DFT results

Crystal; System; Functional; Remark; Nuclear quadrupole coupling constant C_Q of ¹⁷O [MHz]
am-InGaZnO4; "O atom (bonded to 2 In and 2 Zn; 3.19 Å from the defect) at an O vacancy holding one H (charge -1; as H on metal; the missing O was bonded to 2 In and 2 Zn; nearest metals In at 2.0 Å, Zn at 2.0 Å, In at 2.5 Å, Zn at 2.8 Å and Ga at 3.6 Å)"; LAK on r²SCAN geometries; "such values missed their lab check; a learned potential made the glass; it may ionize in a larger cell; metals trap two of the electrons, and in HSE06 such forms are almost never as stable as charge +1"; -3.02